At the r2SCAN on r2SCAN+rVV10 geometries level, a surface Si atom (bonded to 3 C, and to Cl of the adsorbate; 0.1 Å below the adsorbate-free surface's top heavy atom; Si-C 1.78 to 1.87 Å, Si-adsorbate Cl 2.21 Å) beside intact adsorbed HfCl4 on clean (11-20) surface of the 4H polytype of SiC (coverage 0.93 per nm²) shows a Q_Bader of Si (ground state) of 2.75 e and a Bader charge on core-ionised Si, counting the hole's positive charge of 1.80 e.
According to r2SCAN on r2SCAN+rVV10 geometries, a Si atom (in a molecule with no bond to the surface; bonded to 2 H and 2 N) of intact adsorbed SiH2(NMe2)2 on α-cristobalite SiO2(101) slab with single (Q3) silanols at a coverage of 4.9 nm⁻² (coverage 0.61 per nm²) has a Q_Bader of Si (ground state) of 2.84 e, a Bader charge on core-ionised Si, counting the hole's positive charge of 2.40 e and an extra electrons in the adsorbate's Bader volumes with the core hole relative to the ground state (overestimate of charge transfer) of 0.08.